Computed values

formula & symmetry & system & method & remark & theoretical gap between filled and empty levels [eV] & net spin moment of the cell [μB] & largest spin moment on one atom [μB] \\
\hline
Hf3SSe5 & No. 156 & arsenic-on-selenium substitution (site 4 of 5), dopant: As, 20% & PBE0 & doubtful: the moment doesn't fit the electron count, so bands are partly filled on this k-mesh & 0.000 & 0.500 & 0.199 \\